Simulation summary

r2SCAN run on CdZn6O7 in C2/m, #12 (remark: doubtful: it includes the strain energy of another functional's geometry) finished: energy of formation = -1.46 eV/atom
RPBE run on TaWGe2Si2 in C2, #5 (remark: doubtful: it includes the strain energy of another functional's geometry) finished: energy of formation = -0.07 eV/atom
SevenNet-0 (machine-learned potential) run on W3Mo2Si10 in C2/m, #12 finished: energy of formation = -0.48 eV/atom
PBEsol run on GeTaVS6, two-dimensional crystal (remark: doubtful: it includes the strain energy of another functional's geometry) finished: energy of formation = -0.69 eV/atom